Calculated properties

Within rVV10+SOC, NdHI2 (R3m, no. 160) (cell parameters taken from LaHI2) is found to have a net spin moment of 0.7 μB per atom.
Within PET-OMat-S+D3(BJ) (machine-learned potential), ordered Hf0.25Zr0.75S0.75Se1.25 (Cm, no. 8) (pressurized to 8 GPa) is found to have an atomic volume of 20 A^3/atom.